First-principles data

With HISS, we obtain for a vacant Si site near the interface of SiO$_{2}$ on 4H-SiC(11$\bar{2}$0) (0.7 Å into 4H-SiC from interface 1, site bonded to 3 C + 1 O) (remark: one site in one model; shallow levels aren't counted; the defect moves or rebonds away from this site; includes a wider rearrangement of the stack; its rebonding leaves an atom further out short of a bond) a stable charge with the Fermi level at the VBM of 4H-SiC of 2 e and a stable charge with the Fermi level at the CBM of 4H-SiC of -3 e.